| crystal | space group | case | theory | remark | vacuum work function [eV] |
|---|---|---|---|---|---|
| NbCu2 (101) | I4/mmm, No. 139 | slab thickness = 10.5 Å | HSE12s | - | 4.3 |
| HfAu2Zn (110) | Fm-3m, No. 225 | slab thickness = 4.6 Å | DFT-LDA | - | 4.3 |
| Pt4B (0001) | R-3m, No. 166 | slab thickness = 5.3 Å | vdW-DF3-opt2 | - | 5.7 |
| La2PdGa10 | - | film, in (101) orientation,, slab thickness of about 13 Å, indexed in the ordered cell, Ga atoms nearest the surface replaced with Al | r²SCAN | - | 4.1 |
| Ti2Ta2C3 (001) | C2/m, No. 12 | slab thickness = 10.4 Å | HSE | - | 3.2 |
| MgCoGa2 | - | film, in (010) orientation,, slab thickness of about 7 Å, indexed in the ordered cell, Ga atoms nearest the surface replaced with Sn | GGA-PBEsol | - | 4.6 |
| Nb2Cu (001) | P4/nmm, No. 129 | slab thickness = 9.0 Å | vdW-DF-cx | - | 3.0 |
| Ti3SiC (001) | Pnma, No. 62 | slab thickness = 5.9 Å | HISS | - | 4.1 |
| Ta4CN3 | P-6m2 | (11-20) surface, 5.9 Å film | r²SCAN | - | 4.5 |
| Zr3C2O | C2/m | (010) surface, 9.8 Å film | AM05 | - | 2.4 |
| ZrRhPdAl (100) | I-4m2, No. 119 | slab thickness = 8.3 Å | GGA-PBEsol | - | 4.0 |
| V2MoAu (110) | P4/mmm, No. 123 | slab thickness = 8.8 Å | r²SCAN | - | 4.7 |
| TaS2 (tantalum disulphide) | - | freestanding sheet | r²SCAN | doubtful: the cell's symmetry or starting geometry may have kept it from a lower structure | 6.1 |
| Cr3Mn4 (001) | I4/mmm, No. 139 | slab thickness = 9.7 Å | GGA-PBEsol | - | 4.2 |
| PdGa3Sn (010) | P21/m, No. 11 | slab thickness = 3.9 Å | r²SCAN+SOC | - | 4.3 |
| TaRh2Ga | P4/mmm | (110) surface, 4.1 Å film | HISS+SOC | doubtful | 4.5 |
| RhSn2 | - | film, in (101) orientation,, roughly 11 angstroms thick | HSE | - | 4.4 |
| B2NP (100) | P-4m2, No. 115 | slab thickness = 7.2 Å | GGA-PBEsol | doubtful | 4.8 |
| LaCu2P2 (10-11) | P-3m1, No. 164 | slab thickness = 12.1 Å | r²SCAN | - | 4.0 |
| Fe5Rh (100) | C2/m, No. 12 | slab thickness = 12.9 Å | r²SCAN+rVV10 | - | 3.8 |
| Ru3Co3Ni2Al4 (100) | P2/m, No. 10 | slab thickness = 12.1 Å | r²SCAN | doubtful | 4.8 |
| Ti3Co2Ga3 (10-10) | P-62m, No. 189 | slab thickness = 5.7 Å | r²SCAN | - | 4.3 |
| Mg2Zn3Al2 (100) | C2/m, No. 12 | slab thickness = 9.1 Å | GGA-PBEsol | - | 3.9 |
| LaAu4 (001) | I4/mmm, No. 139 | slab thickness = 9.7 Å | HSE | - | 3.8 |